Task: estimate the RPBE result for a (100) thin film of InSb (indium antimonide) (about 12 Å thick).
Answer: DOS near E_F (about ±0.2 eV) 0.396 states/eV per atom

Q: What does AM05 give for B2 LuAu (Pm-3m)?
A: The DOS near E_F (about ±0.2 eV) is 0.492 states/eV per atom and the mean magnitude of the group velocity on the Fermi surface is 7.052 10⁵ m/s.

Q: What does WC give for CoCuNi2(110) surface (Pmm2) (4.0 Å film)?
A: The DOS near E_F (about ±0.2 eV) is 1.218 states/eV per atom, the spin polarization P close to the Fermi level is -70.84 % and the largest on-site spin moment is 1.807 μB.

Q: What does PBE+D3(BJ) give for a free-standing 2D crystal of SbSe4Ta (Cm) (2 layers)?
A: The DOS near E_F (about ±0.2 eV) is 0.301 states/eV per atom.